First-principles data

r2SCAN, against HSE06's band edges gives potassium incorporated on the cadmium sublattice (K_Cd) in ordered Cd0.25Zn0.75Se (P-43m) an acceptor energy level E_A measured from the top of the valence band of 0.71 eV and a depth of the deepest CTL from the closest band edge of 0.71 eV.